formula  system  functional  remark  result
Sb-doped InGaZnO$_{4}$ (R3m, 25% of Ga sites substituted, 3.1×10²¹ cm⁻³)  crystal with Ga and Zn in separate layers, periodic array of neutral dopants, at the undoped r2SCAN lattice, site symmetry m, no spin-orbit coupling  LAK on r2SCAN geometries  not checked against measurements  shift of the valence band edge on doping (aligned at the host's cores) -0.032 eV; spectral weight kept by the valence band edge 77 %; share of the valence band edge on Sb 2.4 %; shift of the conduction band edge on doping (aligned at the host's cores) 0.908 eV; spectral weight kept by the conduction band edge 65 %; share of the conduction band edge on Sb 9.3 %
Ta-doped rutile GeO$_{2}$ (P42/mnm) with 6.25% of the Ge sites substituted (2.2×10²¹ cm⁻³)  periodic array of neutral dopants, at the undoped r2SCAN lattice, no spin-orbit coupling  LAK on r2SCAN geometries  not checked against measurements  shift of the valence band edge on doping (aligned at the host's cores) -0.037 eV; spectral weight kept by the valence band edge 99 %; share of the valence band edge on Ta 0.1 %; spin splitting of the valence band edge (minority minus majority) 0.000 eV
Mo-doped rutile GeO$_{2}$ (P42/mnm) with 6.25% of the Ge sites substituted (2.2×10²¹ cm⁻³)  periodic array of neutral dopants, at the undoped r2SCAN lattice, no spin-orbit coupling  LAK on r2SCAN geometries  not checked against measurements  shift of the valence band edge on doping (aligned at the host's cores) -0.031 eV; spectral weight kept by the valence band edge 99 %; share of the valence band edge on Mo 0.2 %; spin splitting of the valence band edge (minority minus majority) 0.015 eV; shift of the conduction band edge on doping (aligned at the host's cores) 0.284 eV; spectral weight kept by the conduction band edge 91 %
La-doped InGaZnO$_{4}$ (R3m, 6.25% of Zn sites, 7.7×10²⁰ cm⁻³)  crystal with Ga and Zn in separate layers, periodic array of neutral dopants, at the undoped r2SCAN lattice, no spin-orbit coupling  r2SCAN meta-GGA  not checked against measurements  shift of the valence band edge on doping (aligned at the host's cores) -0.081 eV; spectral weight kept by the valence band edge 86 %; share of the valence band edge on La 0.1 %; shift of the conduction band edge on doping (aligned at the host's cores) 0.023 eV; spectral weight kept by the conduction band edge 96 %; share of the conduction band edge on La 0.4 %
cubic SrTiO$_{3}$ (Pm-3m) doped with Ce on 6.25% of the Ti sites (1.0×10²¹ cm⁻³)  periodic array of neutral dopants, at the undoped r2SCAN lattice, no spin-orbit coupling  r2SCAN meta-GGA  not checked against measurements; forms that distort the whole host were lower  shift of the valence band edge on doping (aligned at the host's cores) -0.037 eV; spectral weight kept by the valence band edge 99 %; share of the valence band edge on Ce 0.0 %; shift of the conduction band edge on doping (aligned at the host's cores) 0.057 eV; spectral weight kept by the conduction band edge 77 %; share of the conduction band edge on Ce 0.2 %
GaN:Sc (P63mc, [Sc] = 2.7×10²¹ cm⁻³, 6.25% of Ga sites)  periodic array of neutral dopants, at the undoped r2SCAN lattice, no spin-orbit coupling  TASK on r2SCAN geometries  not checked against measurements  shift of the valence band edge on doping (aligned at the host's cores) -0.099 eV; spectral weight kept by the valence band edge 91 %; share of the valence band edge on Sc 1.0 %; shift of the conduction band edge on doping (aligned at the host's cores) 0.115 eV; spectral weight kept by the conduction band edge 96 %; share of the conduction band edge on Sc 0.6 %
P63mc 4H-SiC with 0.781% substitution of C by Te (3.8×10²⁰ cm⁻³)  periodic array of neutral dopants, site beside 4 Si (hexagonal), at the undoped r2SCAN lattice, site symmetry m, no spin-orbit coupling  LAK on r2SCAN geometries  not checked against measurements; another form is close in energy, and other methods may prefer it  shift of the valence band edge on doping (aligned at the host's cores) -0.032 eV; spectral weight kept by the valence band edge 83 %; share of the valence band edge on Te 4.3 %; shift of the conduction band edge on doping (aligned at the host's cores) -0.036 eV; spectral weight kept by the conduction band edge 80 %; share of the conduction band edge on Te 1.7 %
GaN:B (P63mc, [B] = 1.2×10²¹ cm⁻³, 2.78% of Ga sites)  periodic array of neutral dopants, at the undoped r2SCAN lattice, no spin-orbit coupling  HSE06 on r2SCAN geometries  not checked against measurements  shift of the valence band edge on doping (aligned at the host's cores) 0.026 eV; spectral weight kept by the valence band edge 96 %; share of the valence band edge on B 0.1 %; shift of the conduction band edge on doping (aligned at the host's cores) -0.035 eV; spectral weight kept by the conduction band edge 98 %; share of the conduction band edge on B 0.9 %
R3m γ-InSe with 6.25% Sn_In (Sn concentration 1.1×10²¹ cm⁻³)  bulk layered crystal, periodic array of neutral dopants, site beside 3 Se and 1 In (in its layer's upper half, along z), at the undoped r2SCAN+rVV10 lattice, site symmetry 3m, no spin-orbit coupling  HSE06 on r2SCAN+rVV10 geometries  not checked against measurements; another form is close in energy, and other methods may prefer it; its carriers are neither clearly free nor bound  shift of the valence band edge on doping (aligned at the host's cores) -0.057 eV; spectral weight kept by the valence band edge 98 %; share of the valence band edge on Sn 1.4 %
ZnTe (space group F-43m) doped with 5.6×10²⁰ cm⁻³ Ga occupying 3.12% of the Zn sublattice  periodic array of neutral dopants, at the undoped r2SCAN+rVV10 lattice, no spin-orbit coupling  r2SCAN meta-GGA  not checked against measurements; its carriers are neither clearly free nor bound  shift of the valence band edge on doping (aligned at the host's cores) -0.012 eV; spectral weight kept by the valence band edge 100 %; share of the valence band edge on Ga 0.3 %; spin splitting of the valence band edge (minority minus majority) 0.011 eV
ZnO (P63mc) with V on 1.39% of the Zn sites (5.9×10²⁰ cm⁻³)  periodic array of neutral dopants, at the undoped r2SCAN lattice, no spin-orbit coupling  TASK on r2SCAN geometries  not checked against measurements  shift of the valence band edge on doping (aligned at the host's cores) -0.025 eV; spectral weight kept by the valence band edge 95 %; share of the valence band edge on V 0.1 %; spin splitting of the valence band edge (minority minus majority) 0.002 eV; shift of the conduction band edge on doping (aligned at the host's cores) -0.014 eV; spectral weight kept by the conduction band edge 100 %
Pmc2₁ MgZnO$_{2}$ with an Sn-for-Zn substitution level of 3.12% (6.6×10²⁰ cm⁻³)  ordered alloy, periodic array of neutral dopants, at the undoped r2SCAN lattice, no spin-orbit coupling  TASK on r2SCAN geometries  not checked against measurements  shift of the valence band edge on doping (aligned at the host's cores) -0.013 eV; spectral weight kept by the valence band edge 95 %; share of the valence band edge on Sn 0.0 %
cubic SrTiO3 (Pm-3m) with Hf on 12.5% of the Ti sites (2.1×10²¹ cm⁻³)  periodic array of neutral dopants, at the undoped r2SCAN lattice, no spin-orbit coupling  TASK on r2SCAN geometries  not checked against measurements; forms that distort the whole host were lower  shift of the valence band edge on doping (aligned at the host's cores) -0.045 eV; spectral weight kept by the valence band edge 99 %; share of the valence band edge on Hf 0.0 %; shift of the conduction band edge on doping (aligned at the host's cores) 0.060 eV; spectral weight kept by the conduction band edge 68 %; share of the conduction band edge on Hf 0.3 %
GaN:F (P63mc, [F] = 1.2×10²¹ cm⁻³, 2.78% of N sites)  periodic array of neutral dopants, at the undoped r2SCAN lattice, site symmetry m, no spin-orbit coupling  LAK on r2SCAN geometries  not checked against measurements; another form is close in energy, and other methods may prefer it  shift of the valence band edge on doping (aligned at the host's cores) -0.071 eV; spectral weight kept by the valence band edge 91 %; share of the valence band edge on F 0.3 %
GaN in the P63mc structure containing 6.1×10²⁰ yttrium impurities per cubic centimeter on 1.39% of the gallium lattice positions  periodic array of neutral dopants, at the undoped r2SCAN lattice, no spin-orbit coupling  r2SCAN meta-GGA  not checked against measurements  shift of the valence band edge on doping (aligned at the host's cores) -0.020 eV; spectral weight kept by the valence band edge 99 %; share of the valence band edge on Y 0.5 %; shift of the conduction band edge on doping (aligned at the host's cores) 0.026 eV; spectral weight kept by the conduction band edge 98 %; share of the conduction band edge on Y 0.5 %
GaAlAs$_{2}$ (P-4m2) doped with silicon to 3.4×10²⁰ cm⁻³ (1.56% of the arsenic sites)  ordered alloy, periodic array of neutral dopants, at the undoped r2SCAN lattice, no spin-orbit coupling  LAK on r2SCAN geometries  not checked against measurements  shift of the valence band edge on doping (aligned at the host's cores) 0.089 eV; spectral weight kept by the valence band edge 89 %; share of the valence band edge on Si 5.0 %; shift of the conduction band edge on doping (aligned at the host's cores) 0.028 eV; spectral weight kept by the conduction band edge 99 %; share of the conduction band edge on Si 0.2 %
AlN:Ga (P63mc, [Ga] = 1.3×10²¹ cm⁻³, 2.78% of Al sites)  periodic array of neutral dopants, at the undoped r2SCAN lattice, no spin-orbit coupling  LAK on r2SCAN geometries  not checked against measurements  shift of the valence band edge on doping (aligned at the host's cores) 0.016 eV; spectral weight kept by the valence band edge 99 %; share of the valence band edge on Ga 1.1 %; shift of the conduction band edge on doping (aligned at the host's cores) -0.068 eV; spectral weight kept by the conduction band edge 99 %; share of the conduction band edge on Ga 3.8 %
4H-SiC (P63mc) with Se on 6.25% of the C sites (3.0×10²¹ cm⁻³)  periodic array of neutral dopants, site beside 4 Si (hexagonal), at the undoped r2SCAN lattice, site symmetry 3m, no spin-orbit coupling  LAK on r2SCAN geometries  not checked against measurements; the structure may be peculiar to so small a cell; another form is close in energy, and other methods may prefer it  shift of the valence band edge on doping (aligned at the host's cores) 0.211 eV; spectral weight kept by the valence band edge 67 %; share of the valence band edge on Se 29 %
F-43m phase of GaSb with Se-for-Sb substitution at 6.25% of the Sb positions (doping level 1.1×10²¹ cm⁻³)  periodic array of neutral dopants, at the undoped r2SCAN+rVV10 lattice, no spin-orbit coupling  r2SCAN meta-GGA  not checked against measurements  shift of the valence band edge on doping (aligned at the host's cores) -0.150 eV; spectral weight kept by the valence band edge 94 %; share of the valence band edge on Se 2.4 %; shift of the conduction band edge on doping (aligned at the host's cores) -0.381 eV; spectral weight kept by the conduction band edge 85 %; share of the conduction band edge on Se 4.0 %
Ge-doped InGaZnO$_{4}$ (R3m, 11.1% of Zn sites substituted, 1.4×10²¹ cm⁻³)  crystal with Ga and Zn in separate layers, periodic array of neutral dopants, at the undoped r2SCAN lattice, site symmetry m, no spin-orbit coupling  LAK on r2SCAN geometries  not checked against measurements  shift of the valence band edge on doping (aligned at the host's cores) -0.167 eV; spectral weight kept by the valence band edge 72 %; share of the valence band edge on Ge 0.1 %; shift of the conduction band edge on doping (aligned at the host's cores) -0.171 eV; spectral weight kept by the conduction band edge 97 %; share of the conduction band edge on Ge 2.3 %
GaAlAs$_{2}$ (P-4m2) doped with beryllium to 6.8×10²⁰ cm⁻³ (6.25% of the aluminum sites)  ordered alloy, periodic array of neutral dopants, at the undoped r2SCAN lattice, no spin-orbit coupling  TASK on r2SCAN geometries  not checked against measurements  shift of the valence band edge on doping (aligned at the host's cores) 0.086 eV; spectral weight kept by the valence band edge 99 %; share of the valence band edge on Be 0.6 %; shift of the conduction band edge on doping (aligned at the host's cores) 0.045 eV; spectral weight kept by the conduction band edge 100 %; share of the conduction band edge on Be 0.3 %
α-phase Ga$_{2}$O$_{3}$ (space group R-3c) with 3.12% of the Ga atoms replaced by Ge (1.3×10²¹ cm⁻³)  periodic array of neutral dopants, at the undoped r2SCAN lattice, no spin-orbit coupling  HSE06 on r2SCAN geometries  not checked against measurements  shift of the valence band edge on doping (aligned at the host's cores) -0.040 eV; spectral weight kept by the valence band edge 98 %; share of the valence band edge on Ge 0.0 %; shift of the conduction band edge on doping (aligned at the host's cores) -0.260 eV; spectral weight kept by the conduction band edge 98 %; share of the conduction band edge on Ge 3.9 %
InSb (space group F-43m) doped with 4.5×10²⁰ cm⁻³ O occupying 3.12% of the Sb sublattice  periodic array of neutral dopants, at the undoped r2SCAN+rVV10 lattice, no spin-orbit coupling  HSE06 on r2SCAN geometries  not checked against measurements; its carriers are neither clearly free nor bound  shift of the valence band edge on doping (aligned at the host's cores) -0.071 eV; spectral weight kept by the valence band edge 89 %; share of the valence band edge on O 0.8 %
InSb (space group F-43m) doped with 2.3×10²⁰ cm⁻³ C occupying 1.56% of the In sublattice  periodic array of neutral dopants, at the undoped r2SCAN+rVV10 lattice, no spin-orbit coupling  r2SCAN meta-GGA  not checked against measurements  shift of the valence band edge on doping (aligned at the host's cores) -0.013 eV; spectral weight kept by the valence band edge 97 %; share of the valence band edge on C 0.2 %